Q: What does r²SCAN give for an O atom (bonded to 3 Ga; 2.79 Å from the defect) (the higher in shift of 2 such) at an O vacancy holding one H (charge +1; as H on metal; the missing O was bonded to 3 Ga; nearest metals Ga at 1.7 Å, Ga at 2.3 Å, Ga at 2.5 Å, Ga at 2.9 Å and Ga at 3.3 Å) in a-GaZnO (Ga:Zn = 5:1) (remark: not checked against measurements; a learned potential made the glass; without the cell's charged background, about 0.2 eV higher per unit of positive charge; with the core hole its sign may differ)?
A: The O 1s binding energy shift in the initial-state approximation, relative to the O mean in the pristine film is 0.01 eV and the initial-state ΔBE(O 1s) vs. the same atom without the defect is 0.17 eV.